Calculated properties

[DFT-LDA] NiSn, (11-20)-cut slab, thickness ≈ 14 Å: calculated electronic band gap = 0.0 eV
[r2SCAN meta-GGA] (100)-oriented LaO2 surface [Immm, #71], t_film = 11.1 Å: EA = 1.9 eV
[DFT (PBEsol)] Ca3Au4Zn7 [P-1], neutral Zn-on-Au antisite (5-fold site), 28-atom cell, from the pure elements: E_form = 0.9 eV
[PET-OMat-S (machine-learned potential)] Mg4Pt2PdAu [R-3m, #166]: elastic stiffness constant C11 = 167.3 GPa, elastic stiffness constant C12 = 83.52 GPa, elastic stiffness constant C13 = 60.35 GPa, elastic stiffness constant C33 = 189.4 GPa, elastic stiffness constant C44 = 19.36 GPa
[HSE06 hybrid DFT] Cd5S2Se3 [I-4m2, #119]: atomic volume = 28 Å3/atom
[r2SCAN meta-GGA] Zr3Re8Al [P3m1]: crystal density = 14.61 g/cm3, mean nearest-neighbor separation = 2.715 angstrom, lattice parameter a = 5.238 angstrom, lattice parameter c = 8.564 angstrom, mean Zr–neighbor distance (16 nearest neighbors) = 3.107 angstrom
[BEEF-vdW] Ta7Mo [P4/mmm, #123]: density of states within about 0.4 eV of the Fermi energy = 1.218 states/eV per atom
[BEEF-vdW] (100)-oriented ScGe2 surface [Cmcm, #63], t_film = 3.9 Å: density of states within about 0.2 eV of the Fermi energy = 0.920 states/eV per atom
[DFT-LDA] Ag6ZnSn2 [Immm, #71], neutral vacancy on the silver sublattice (10-fold site), 27 atoms/cell: density of states within about 0.4 eV of the Fermi energy = 0.355 states/eV per atom
[r2SCAN meta-GGA] LaScVAsO8 [I-4m2, #119] (remark: doubtful): orientationally averaged effective hole mass (harmonic average) = 1.803 m₀
[r2SCAN meta-GGA] LaPd6Bi [P4/mmm]: density of states within about 0.4 eV of the Fermi energy = 0.353 states/eV per atom
[r2SCAN meta-GGA] BaLaNO [Pmc21], neutral Ba vacancy, 32-atom cell, from the pure elements (remark: doubtful: it relaxed to a cell whose proportions differ from the given one's by over 8%): E_form = 5.0 eV
[HSE06 hybrid DFT] Fr3LuF6 [I4/m, #87], neutral lutetium self-interstitial, vs. pure elements, 30 atoms/cell (remark: doubtful: it includes the strain energy of another functional's geometry): E_form = 4.7 eV
[HSE12s] (010)-oriented Cs2PdS2 surface [Immm, #71], t_film = 7.4 Å: IP = 4.1 eV
[r2SCAN meta-GGA] CoTeS, P substituting for S in a sheet, 1 in 12: calculated energy gap between occupied and unoccupied states = 0.000 eV
[r²SCAN+SOC] (001)-oriented HfTi4C2N3 surface [C2/m, #12], t_film = 14.5 Å: calculated electronic band gap = 0.0 eV